Computed values

monoclinic KTlOs2O8 (C2/m) was studied in DFT (r2SCAN), where its average Bader volume of K equals 20.0 Å³, its average Bader volume of Tl equals 31.4 Å³, its average Bader volume of Os equals 13.7 Å³ and its average Bader volume of O equals 18.9 Å³.

Within DFT (r2SCAN), orthorhombic Y2AuSn3 (Fmmm) is found to have an average Bader volume of Y of 18.0 Å³, an average Bader volume of Au of 28.8 Å³ and an average Bader volume of Sn of 29.7 Å³.

Within DFT (r2SCAN), ScW6Mo5 (Immm) is found to have an average Bader volume of Sc of 9.5 Å³, an average Bader volume of W of 17.5 Å³ and an average Bader volume of Mo of 15.4 Å³.

Within DFT (r2SCAN), monoclinic Ta5Nb2W5 (C2/m) is found to have an average Bader volume of Ta of 15.8 Å³, an average Bader volume of Nb of 14.9 Å³ and an average Bader volume of W of 18.9 Å³.